Computed values

Within DFT-r2SCAN, a (110) slab of Hf₃Zn₃C in Fd-3m, No. 227 is found to have an electron work function of 3.6 eV. A (10-11) slab of SrCo₂Al₉ in P6/mmm, No. 191 (NM calculation) was studied in DFT-r2SCAN, where its electron work function equals 3.7 eV. Within DFT-r2SCAN, the (10-10) surface of Pa2PtAl3 in P63/mmc is found to have an electron work function of 3.2 eV. Within DFT-r2SCAN, a (110) slab of UFe₄Al₈ in I4/mmm, No. 139 is found to have an electron work function of 4.6 eV.